formula & case & method & remark & result \\
\hline
Si0.5Ge0.5(100)-(2×1) slab with every dimer atom bonded to a single H & etch step (*Ge)2(*SiH)GeH + H2O(g) → (*Ge)2GeH(OH) + *SiH2 (H2O breaking the Ge-Si dimer bond), cell area 1.22 nm² & RPBE//r2SCAN+rVV10 & not checked against measurements; one random arrangement of the alloy & adsorption energy E_ads prior to reaction, with negative values for exothermic adsorption 0.10 eV; energy of the product relative to the separated reactants 0.32 eV \\
alpha-cristobalite SiO2 (101) surface, single silanol coverage 4.9 /nm² & reaction O-H* + SiMe3(NC4H8) → O-SiMe2(NC4H8)* + CH4 (first ligand exchange), surface supercell of 1.63 nm² & RPBE//r2SCAN+rVV10 & not checked against measurements & E_ads of the unreacted molecule (negative = bound) 0.02 eV; reaction energy from separated reactants to separated products -0.99 eV; reaction energy from separated reactants to separated products, best site found -1.20 eV; reaction energy from separated reactants to adsorbed products, before desorption -0.87 eV; desorption energy E_des (gaseous product) -0.11 eV \\